Computed values

Compound & Symmetry & System & Theory & Remark & Result \\
\hline
gallium scandium oxide Ga$_3$ScO$_6$ & R3, No. 146 & in the unit cell of Ga$_3$AlO$_6$ & GGA-PBE & - & mean distance to the nearest neighbour 1.916 Å; mean distance from the Sc site to its 6 nearest neighbours 2.078 Å \\
SnSiO4 & C2 & +2.4% biaxial strain in the (010) plane, other dimensions held & GGA-PBE & - & mean distance to the nearest neighbour 1.772 Å; shortest distance from Si to its first shell of neighbours 1.635 Å; longest distance from Si to its first shell of neighbours 1.639 Å \\
gallium aluminum oxide GaAlO$_3$ & R3, No. 146 & biaxially strained by +2.25% in the (0001) plane, cell otherwise fixed & GGA-PBE & - & mean distance to the nearest neighbour 1.930 Å; shortest distance from O to its first shell of neighbours 1.899 Å; longest distance from O to its first shell of neighbours 2.227 Å \\
GaBNP & P3m1, No. 156 & in the unit cell of AlBNP & rev-vdW-DF2 & - & mean distance to the nearest neighbour 2.039 Å; mean distance from the Ga site to its 9 nearest neighbours 2.645 Å \\
Li$_2$CaSiO$_4$ & P3$_1$21, No. 152 & in the unit cell of Li$_2$SrSiO$_4$ & GGA-PBEsol & - & mean distance to the nearest neighbour 1.820 Å; mean distance from the Ca site to its 10 nearest neighbours 2.637 Å \\
RhCuAl$_2$ intermetallic & P4/mmm, No. 123 & in the unit cell of NiCuAl$_2$ & GGA-PBEsol & - & mean distance to the nearest neighbour 2.512 Å; mean distance from the Rh site to its 8 nearest neighbours 2.527 Å \\
Hg$_4$S$_2$TeSe & P$\bar{4}$m2, No. 115 & biaxially strained by +3.6% in the (110) plane, cell otherwise fixed & GGA-PBEsol & - & mean distance to the nearest neighbour 2.677 Å; shortest distance from Te to its first shell of neighbours 2.846 Å; longest distance from Te to its first shell of neighbours 2.850 Å \\
γ-Nb$_4$N$_3$ & I4/mmm, No. 139 & +2.4% shear, axes [110] and [001] & GGA-PBE & - & mean distance to the nearest neighbour 2.178 Å; shortest distance from Nb to its first shell of neighbours 2.163 Å; longest distance from Nb to its first shell of neighbours 2.201 Å \\
MoS2 & - & sheet, -1.6% biaxial strain in its plane & GGA-PBEsol & - & mean distance to the nearest neighbour 2.381 Å; height between the outermost atoms 3.155 Å; shortest distance from Mo to its first shell of neighbours 2.381 Å; longest distance from Mo to its first shell of neighbours 2.381 Å \\
ZrTiSe4 & - & sheet, +1% biaxial strain in its plane & GGA-PBEsol & - & mean distance to the nearest neighbour 2.581 Å; height between the outermost atoms 3.171 Å; shortest distance from Se to its first shell of neighbours 2.565 Å; longest distance from Se to its first shell of neighbours 2.662 Å \\
bismuth iron aluminum oxide Bi$_2$FeAlO$_6$ & R3, No. 146 & +2.4% [1$\bar{1}$00] uniaxial strain, lateral dimensions fixed & GGA-PBE & not the ground state & mean distance to the nearest neighbour 2.008 Å; shortest distance from Bi to its first shell of neighbours 2.262 Å; longest distance from Bi to its first shell of neighbours 2.595 Å \\
molybdenum tantalum sulfide MoTaS$_4$ & - & sheet & GGA-PBEsol & - & mean distance to the nearest neighbour 2.414 Å; height between the outermost atoms 3.112 Å; lattice constant a 3.232 Å; lattice constant b 5.608 Å; mean distance from the Ta site to its 6 nearest neighbours 2.440 Å \\
ZrSnSe4 & - & sheet, on the lattice of VSnSe4 & GGA-PBE & - & mean distance to the nearest neighbour 2.677 Å; height between the outermost atoms 3.334 Å; mean distance from the Zr site to its 6 nearest neighbours 2.686 Å \\
MgCd2STe2 & Imm2 & +3% biaxial strain in the (100) plane, other dimensions held & GGA-PBE & - & mean distance to the nearest neighbour 2.742 Å; shortest distance from Mg to its first shell of neighbours 2.567 Å; longest distance from Mg to its first shell of neighbours 2.863 Å \\
strontium niobium titanium oxide Sr$_2$NbTiO$_6$ & P4/mmm, No. 123 & biaxially strained by -1.5% in the (001) plane, cell otherwise fixed & GGA-PBEsol & - & mean distance to the nearest neighbour 2.102 Å; shortest distance from Sr to its first shell of neighbours 2.693 Å; longest distance from Sr to its first shell of neighbours 2.868 Å \\
titanium tin selenide TiSn$_2$Se$_6$ & C2/m, No. 12 & -1.5% [010] uniaxial strain, lateral dimensions fixed & PBE+D3(BJ) & - & mean distance to the nearest neighbour 2.628 Å; shortest distance from Ti to its first shell of neighbours 2.573 Å; longest distance from Ti to its first shell of neighbours 2.585 Å \\
CaMnAsBi & I4/mmm & +4.5% biaxial strain in the (001) plane, other dimensions held & GGA-PBE & - & mean distance to the nearest neighbour 2.959 Å; shortest distance from Ca to its first shell of neighbours 3.433 Å; longest distance from Ca to its first shell of neighbours 3.470 Å \\
tantalum hafnium vanadium carbide TaHf$_2$VC$_2$ & Cm, No. 8 & in the unit cell of TaNb$_2$VC$_2$ & GGA-PBE & - & mean distance to the nearest neighbour 2.127 Å; mean distance from the Hf site to its 3 nearest neighbours 2.239 Å \\
Na2BaSnO4 & P-6m2 & on the lattice of Na2PbSnO4 & GGA-PBE & - & mean distance to the nearest neighbour 2.175 Å; mean distance from the Ba site to its 3 nearest neighbours 2.322 Å \\
WMoN2 & Pmm2 & +1.5% uniaxial strain along [100], other dimensions held & r²SCAN & - & mean distance to the nearest neighbour 2.178 Å; shortest distance from Mo to its first shell of neighbours 2.197 Å; longest distance from Mo to its first shell of neighbours 2.236 Å \\
CuInO2 & P3m1 & -2.25% biaxial strain in the (0001) plane, other dimensions held & GGA-PBE & - & mean distance to the nearest neighbour 2.058 Å; shortest distance from Cu to its first shell of neighbours 1.991 Å; longest distance from Cu to its first shell of neighbours 2.209 Å \\
MgLaHg2 & Fm-3m & +2% uniaxial strain along [110], other dimensions held & GGA-PBE & - & mean distance to the nearest neighbour 3.217 Å; shortest distance from La to its first shell of neighbours 3.239 Å; longest distance from La to its first shell of neighbours 3.253 Å \\
palladium tantalum sulfide PdTa$_2$S$_5$ & - & sheet & GGA-PBEsol & - & mean distance to the nearest neighbour 2.419 Å; height between the outermost atoms 4.530 Å; lattice constant a 3.402 Å; lattice constant b 15.15 Å; mean distance from the S site to its first shell of neighbours 2.453 Å \\
tantalum molybdenum boride TaMo$_2$B$_6$ & P6/mmm, No. 191 & +4.5% shear, axes [11$\bar{2}$0] and [1$\bar{1}$00] & GGA-PBEsol & - & mean distance to the nearest neighbour 1.945 Å; shortest distance from B to its first shell of neighbours 1.732 Å; longest distance from B to its first shell of neighbours 1.801 Å \\
iridium platinum palladium silicide Ir$_2$PtPdSi$_4$ & Pm, No. 6 & biaxially strained by -3.6% in the (001) plane, cell otherwise fixed & GGA-PBEsol & - & mean distance to the nearest neighbour 2.364 Å; shortest distance from Pt to its first shell of neighbours 2.368 Å; longest distance from Pt to its first shell of neighbours 2.915 Å \\
titanium molybdenum niobium oxide TiMo$_2$NbO$_8$ & Immm, No. 71 & in the unit cell of TiV$_2$NbO$_8$ & GGA-PBEsol & - & mean distance to the nearest neighbour 1.928 Å; mean distance from the Mo site to its 6 nearest neighbours 1.987 Å \\
vanadium sulfide V$_3$S$_4$ & P6$_3$/m, No. 176 & +1.6% [11$\bar{2}$0] uniaxial strain, lateral dimensions fixed & r²SCAN & - & mean distance to the nearest neighbour 2.335 Å; shortest distance from S to its first shell of neighbours 2.315 Å; longest distance from S to its first shell of neighbours 2.573 Å \\
ZnZrO3 & R3c & on the lattice of ZnTiO3 & GGA-PBE & - & mean distance to the nearest neighbour 1.963 Å; mean distance from the Zr site to its 3 nearest neighbours 1.996 Å \\
orthorhombic NiGe & - & +2.25% shear, axes [010] and [001] & LDA & - & mean distance to the nearest neighbour 2.303 Å; shortest distance from Ni to its first shell of neighbours 2.303 Å; longest distance from Ni to its first shell of neighbours 2.801 Å \\
Hf$_3$TaSe$_7$Te & P3m1, No. 156 & +3% [0001] uniaxial strain, lateral dimensions fixed & rVV10 & - & mean distance to the nearest neighbour 2.709 Å; shortest distance from Se to its first shell of neighbours 2.673 Å; longest distance from Se to its first shell of neighbours 2.702 Å \\
TaNb3N4 & C2 & +2.25% shear strain between [100] and [001] & GGA-PBEsol & - & mean distance to the nearest neighbour 2.202 Å; shortest distance from Ta to its first shell of neighbours 2.200 Å; longest distance from Ta to its first shell of neighbours 2.244 Å \\
tin oxide SnO$_2$ & P4$_2$/nmc, No. 137 & - & LDA & doubtful & mean distance to the nearest neighbour 2.026 Å \\